the MnFe (110) surface in P4/mmm (8.6 Å film) was studied in PBEsol (remark: doubtful), where its average DOS within approximately ±0.2 eV of the Fermi level equals 1.815 states/eV per atom.

SnGe₂S₆ in C2 was studied in PBE, where its heat of formation equals -0.22 eV per atom.

Within PBEsol, the (010) surface of HfMoP2 in Imm2 (5.1 Å film) is found to have an average DOS within approximately ±0.2 eV of the Fermi level of 0.689 states/eV per atom.

Sc₂Sb₂S₃Te₃ in Cm was studied in PET-OMAD-S (machine-learned potential) (remark: doubtful: it includes the strain energy of another functional's geometry), where its heat of formation equals -0.77 eV per atom.

the CoNiCu (100) surface in I4mm (4.9 Å film) was studied in r2SCAN, where its calculated bandgap equals 0.00 eV.

Within PBEsol, V(Si) (q = 0) (5-fold site) in BaMg₂Zn₂Si₃ in P4̄m2 (32-atom cell) is found to have an average outward movement of the atoms coordinating the defect site of -0.129 angstrom and a largest host-atom relaxation distance of 0.486 angstrom.

The (010) surface of CrAlB3 in Cm (5.9 Å film) was studied in PBE (remark: doubtful), where its WF equals 4.26 eV.

Within r2SCAN, a neutral F interstitial in Ga3Sb2As in Imm2 (30-atom cell) is found to have a largest host-atom relaxation distance of 0.264 angstrom.

Within PET-OMat-S (machine-learned potential), Nb₂VCN₂ in I4/mmm is found to have an average volume per atom of 10.6 A^3/atom.

A thin film exposing the (112̄0) face of PtCu (about 10 Å thick ({110} on the underlying cubic axes), with Ni for the outermost Cu) was studied in RPBE, where its WF equals 4.71 eV.

Sb(Ge) in GeSi₃ in C2 (12.5% Sb) was studied in PBEsol, where its average DOS within approximately ±0.4 eV of the Fermi level equals 0.197 states/eV per atom.

Within PBEsol, NiSi in Pmmn is found to have an average DOS within approximately ±0.4 eV of the Fermi level of 0.286 states/eV per atom.

Within PET-MAD-S 1.6 (machine-learned potential), AuBiTe₄ in P2/m is found to have a heat of formation of -0.14 eV per atom.

the TiRh (112̄0) surface in R3̄m (8.8 Å film) was studied in AM05, where its γ_surf equals 2.12 J m-2.

The (0001) surface of lonsdaleite (carbon) in P6₃/mmc (8.3 Å film, hydrogen-capped) was studied in HSE06@PBE, where its EA equals 0.68 eV.

CaMgH₄ in P2₁/m was studied in MACE-MPA-0 (machine-learned potential), where its B_0 equals 42 GPa.

the PbCdTe₂ (112̄0) surface in R3̄m (4.4 Å film) was studied in PBEsol, where its mean distance to the closest neighbouring atom equals 2.835 angstrom, its z_max − z_min of the slab's atomic positions equals 2.465 angstrom and its minimum distance between any two atoms equals 2.789 angstrom.

Within PBEsol, TiNbO4 in Cmmm is found to have a cell length a of 6.623 angstrom, a lattice parameter b of 6.760 angstrom, a c of 2.954 angstrom, a density of 5.142 g/cm^3, a mean distance to the closest neighbouring atom of 1.982 angstrom and a minimum distance between any two atoms of 1.968 angstrom.

The (010) surface of Lu2Se3 in Immm (5.5 Å film) was studied in PBE0@PBE, where its calculated bandgap equals 3.58 eV.

Within PBE, the SnCdSeTe (112̄0) surface in R3m (8.7 Å film) is found to have an EA of 3.98 eV.

Nb₄C₃N₂ in C2/m was studied in RPBE (remark: doubtful: it includes the strain energy of another functional's geometry), where its formation energy referenced to the I4/m phases of Nb₄N₅ and Nb₄C₅ equals -11.61 meV/atom.

Within PBEsol, the (001) surface of MgO in Fm-3m (16.8 Å film) is found to have a mean distance to the closest neighbouring atom of 2.100 angstrom, a z_max − z_min of the slab's atomic positions of 14.80 angstrom and a minimum distance between any two atoms of 2.088 angstrom.

Within r2SCAN+D3(BJ), a sheet of AgBiOCl2 in Cmcm (1 layer) is found to have an EA of 3.59 eV.

Within r2SCAN, a neutral O vacancy (site 3 of 4) in ScInSi2O7 in C2 (33-atom cell, from the pure elements) is found to have a defect formation energy of 5.67 eV.